Computed values

According to r2SCAN+rVV10, MnSbS2Br (C2/m) has an electron effective mass m* (in-plane) of 0.37 m_e, an electron effective mass m_n* (density of states) of 1.5 m_e, a conduction-band effective DOS at 300 K of 4.7e+19 cm⁻³, a gap to the next-higher conduction band in the same spin channel of 0.31 eV, an effective hole mass of 0.86 m_e and a hole mass m_h along the layers of 1.2 m_e.

At the HSE level, orthorhombic CaY2O4 (Cmcm) shows a calculated minimum direct band gap of 4.85 eV and a calculated band-gap energy (incl. SOC) of 4.72 eV.

According to r²SCAN, rhombohedral Ni2PtGe4 (R-3m) has a V_zz(Ni) of -0.80 ×10²¹ V/m², an electric field gradient asymmetry η at the nickel nucleus of 0.00, a magnitude of e²qQ/h at the Ni site of 3.12 MHz and a highest ν_NQR(Ni) of 1.56 MHz.

At the HSE level, monoclinic K3MoF8 (C2/c) shows a max abs(m) in Mo atomic spheres of 0.60 Bohr magnetons.

At the r2SCAN+rVV10 level, monoclinic Cs2CeAcS4 (P2/m) shows a V/N of 33.1 Å³/atom.

At the r²SCAN level, orthorhombic AlVMoO7 (Pnma) shows an elastic constant C11 of 167 GPa, an elastic constant C12 of 49.4 GPa, an elastic constant C13 of 75.0 GPa, an elastic constant C22 of 198 GPa, an elastic constant C23 of 54.2 GPa and an elastic constant C33 of 97.4 GPa.

According to r2SCAN+rVV10 shifted to the HSE06 gap, monoclinic BaSr2MgBr8 (P2/m) has a refractive index in the long-wavelength limit of 1.75, an optical dielectric constant of 3.08, a refractive index at 589 nm of 1.79, a Δn (long-wavelength limit) of 0.025, a Δn at 589 nm of 0.027 and an Abbe coefficient of 35.

According to r²SCAN, trigonal La2Pd3AuSn2 (P3m1) has a number of 5d electrons per lanthanum atom in filled states of 2.1, a centre of gravity of the occupied La 5d states with respect to the Fermi energy of -2.59 eV, a number of 4f electrons per lanthanum atom in filled states of 0.2, a centre of gravity of the occupied La 4f states with respect to the Fermi energy of -2.24 eV, a number of 4d electrons per palladium atom in filled states of 9.3 and a centre of gravity of the occupied Pd 4d states with respect to the Fermi energy of -3.12 eV.

According to r²SCAN, tetragonal AgGa2 (I4/mcm) has a V_zz(Ag) of -3.50 ×10²¹ V/m², an electric field gradient asymmetry η at the silver nucleus of 0.00, a V_zz(Ga) of 4.20 ×10²¹ V/m², an electric field gradient asymmetry η at the gallium nucleus of 0.29, a magnitude of e²qQ/h at the Ga site of 17.4 MHz and a highest ν_NQR(Ga) of 8.80 MHz.

At the r²SCAN level, orthorhombic HfNb4In (Cmmm) shows a lightness (L*) of 80, a redness (a*) of 0.00, a colour coordinate b* of 8 and a CIELAB chroma of 8.

According to r²SCAN, Sc2RuAl3 (R-3m) (remark: metallic, and in good metals electrons carry most of the heat) has a B/G of 1.55, a longitudinal sound velocity v_L of 7.17 km/s, a shear sound velocity of 4.22 km/s, an average sound velocity of 4.68 km/s, a θ_D of 540 K and an amorphous limit of the lattice thermal conductivity of 1.3 W m⁻¹ K⁻¹.

According to r2SCAN+U+rVV10, Tl3AgMn2Cl9 (P-3m1) has a net spin moment of 0.60 Bohr magnetons per atom.

At the r2SCAN+U shifted to the HSE06 gap level, CaMnSiO4 (Cmcm) shows an energy at which direct absorption first reaches 1 per micrometre of 5.15 eV, a calculated offset of the absorption onset above the band gap of 0.74 eV, an energy at which direct absorption first reaches 10 per micrometre of 6.05 eV, a direct contribution to the absorption coefficient at 589 nm of 0.00 per μm and an ideal solar conversion efficiency of a 0.5 micron thick PV cell without phonon-assisted absorption of 0.0 %.

According to r²SCAN, tetragonal MoPd2Cu (P4/mmm) has a bare Drude plasma energy of 6.17 eV, a lowest unscreened intraband plasma energy over electric-field directions of 5.62 eV, a lowest plasmon frequency of 9.84 eV, a solar absorptance α_s (opaque) of 33 %, a daylight transmission at 10 nm thickness of 14 % and a spectral width of the hyperbolic regime of 0.00 eV.

According to HSE, monoclinic Na(H2SeO3)(HSeO3) (Pc) has a calculated minimum direct band gap of 5.37 eV and a calculated band-gap energy (incl. SOC) of 5.30 eV. As measured, Na(H2SeO3)(HSeO3) (α, P21/c) has an optical gap of 4.95 eV (single crystal, 293 K, optical absorption edge).

According to r2SCAN+U, trigonal KCdUCl6 (P-31c) has an enthalpy of formation of -1.95 eV/atom.